{"compound": "tetragonal (P42/nmc) Hf0.5Zr0.5O2 with Mg on 3.12% of the cation sites, compensating vacancies on 1.56% of the O sites and uncompensated vacancies on 1.56% of the O sites", "system": "stress-free, one quasi-random Zr16Hf15MgO62 cell", "method": "r2SCAN+rVV10", "mean Bader charge of Mg [e]": 1.77, "mean Bader charge of Hf [e]": 2.73, "mean Bader charge of Zr [e]": 2.62, "mean Bader charge of O [e]": -1.37}